DFT results

Calculations on SrCaIr$_{4}$Ge$_{4}$ (Cmmm) (ε$_{biax}$ = +1.5% in the (001) plane, all other strains zero) with r²SCAN yield a lowest optical phonon frequency at Γ (imaginary shown as negative) of 75.43 cm⁻¹.

Calculations on Nb2W3C2N3 (P3m1) with GGA-PBEsol yield a ΔE$_{f}$ of -0.6 eV/atom.